When Pb substituting for Bi (PbBi) (next to 4 Au and 6 Sb) in In₃Au₄Sb₃Bi₂ (space group Cm, monoclinic) (substitution level 1/6) is calculated with DFT-r2SCAN (remark: doubtful: it includes the strain energy of another functional's geometry), the ΔE_sub is -0.35 eV.